Computed values

[optB86b-vdW on r²SCAN geometries] W2C (space group P-31m), La migration by the vacancy mechanism, on W's site, paired with a vacancy of W (remark: not checked against measurements; activation energies built on it missed their lab check): in-plane migration barrier, (001) plane = 4.30 eV, upper limit on the migration energy for diffusion in all three dimensions = 4.57 eV, peak energy of the highest impurity–vacancy exchange step, measured from the most strongly bound impurity–vacancy pair = 4.04 eV
[PBEsol on r²SCAN geometries] hafnium carbide HfC (space group Fm-3m), vacancy-assisted Zn migration, on the C sublattice, in a pair with one C vacancy (remark: not checked against measurements; activation energies built on it missed their lab check): 3D migration barrier = 3.68 eV, peak energy of the highest impurity–vacancy exchange step, measured from the most strongly bound impurity–vacancy pair = 2.08 eV
[r2SCAN meta-GGA] RhSi (space group Pnma), Si migration by the vacancy mechanism, self-diffusion, axes b < a < c (remark: not checked against measurements; a lower path may be missing; activation energies built on it missed their lab check): E_m along [010] = 1.21 eV, upper limit on the migration energy for diffusion in all three dimensions = 1.66 eV